Simulation summary

Task: estimate the DFT-HSE06 result for KSc2NbO6 (space group C2/m).
Answer: average Sc-site bond length (first coordination sphere) 2.274 Å

Q: What does AM05 give for the cesium lithium chloride Cs3Li2Cl5 (space group #44)?
A: The cell volume per atom is 29.9 Å³ per atom.